Compound & Case & Theory & Remark & Peak total electron-impact ionization cross section [Å²] \\
\hline
gaseous InH(OH2) & name: aquahydridoindium & binary-encounter-Bethe (BEB) theory on G0W0 levels//ωB97X-D3(BJ) & this method missed its lab check & 8.02 \\